CdI2-type HfS2, substitutional Be impurity at the Hf site by r2SCAN+rVV10 => distance from the Be atom to its nearest neighbour, S (charge 0) 2.09 Å, displacement of the Be atom from the lattice site (charge 0) 0.95 Å, distance from the Be atom to its nearest neighbour, S (charge -2) 2.05 Å, displacement of the Be atom from the lattice site (charge -2) 1.13 Å